DFT results

Crystal & Space group & System & Method & Remark & Result \\
\hline
InMe3 adsorbed on fluorinated wurtzite ZnO(10-10), with 11.9 F per nm² & - & coverage 0.75 per nm², reacted: split into InC2H6 (on F and O) and CH3 (on Zn), 1 In-C bond opened & r²SCAN+rVV10 & not checked against measurements; the surface is metastable, as it has a lower form; other products may be lower & reactive adsorption energy from the gas (negative if exothermic) -1.88 eV \\
gas-phase reaction Li(NEt2) → LiH + EtN=CHMe & - & - & PBE0-D3(BJ) & - & magnitude of the transition state's imaginary frequency 224 cm-1; C-H distance in the transition state (breaking bond) 2.354 Å; Li-N distance in the transition state (breaking bond) 1.938 Å; Li-H distance in the transition state (forming bond) 1.639 Å \\
bulk NiCl2 & R-3m & etch reaction NiCl2(s) + 2 Htfac(g) → Ni(tfac)2(g) + 2 HCl(g) (tfac = trifluoroacetylacetonate) & ωB97M-V//r²SCAN+rVV10 & only r2SCAN+rVV10 has a lab check's verdict; another spin state is close in energy & overall reaction energy per atom removed 2.06 eV \\
BaPdAs$_2$ & Cmcm & r2SCAN-relaxed structure, c < a < b & r²SCAN & - & ballistic conductance per area (across the (111) plane) 0.384 ×10¹⁵ S/m² \\
an isolated pair of neutral N and Rh atoms & - & lowest electronic state found, relative to the separate atoms & scalar-relativistic MP2 & not checked against measurements & interaction energy (0.15 Å apart) 10328.0 eV; interaction energy (0.2 Å apart) 6071.2 eV; interaction energy (0.25 Å apart) 3807.2 eV; interaction energy (0.3 Å apart) 2484.0 eV; interaction energy (0.35 Å apart) 1686.4 eV; interaction energy (0.4 Å apart) 1189.2 eV \\
initially unpassivated copper (111) surface with fluorine adsorbed to an areal density of 4.6 atoms/nm² & - & removal of one surface atom as CuF2(g), surface unit cell of 0.66 nm² & rev-vdW-DF2//r²SCAN+rVV10 & not checked against measurements; an upper bound & removal energy (at the easiest site found, with any ligands taken from the surface) 3.86 eV \\
InGaZnO$_4$ & P2/m & Se-for-O substitution (Se$_{\mathrm{O}}$), ordered cation arrangement, O site bonded to 1 Ga and 3 In at 2.15 Å on average, net magnetization 0 μB (q = +4), 1 μB (q = +3) & HSE & it has rearranged away from the named sites; one charge is never the lowest (negative U); an unsure charge correction; such barriers missed their lab check, and real ones can be far lower & classical capture barrier from the configuration-coordinate curves (hole capture at charge +3) 0.02 eV \\
2H-WS2 & P63/mmc & interstitial Fe & HSE & a lower state may be missing; less sure for a partly filled d or f shell; this method missed its lab check & transition level above valence band (+1/0) 1.35 eV; transition level below conduction band (+1/0) 0.24 eV \\